First-principles data

With optPBE-vdW, we obtain for the (11-20) surface of Ti4SiC2Sb [P-6m2] (6.2 Å film) a vacuum work function of 3.8 eV.
Calculations on tetragonal ordered Mg0.4Cd0.2Zn0.4Se(100) [I-4m2] (d_slab = 8.2 Å) with PBEsol yield an electron affinity χ of 3.9 eV.